Computed values

Calculations on a neutral phosphorus vacancy (VP) in Ga$_4$PAs$_3$ in R3m, No. 160 (32-atom supercell) with GGA-PBEsol yield a calculated HOMO-LUMO energy gap ΔE$_{HL}$ of 0.000 eV.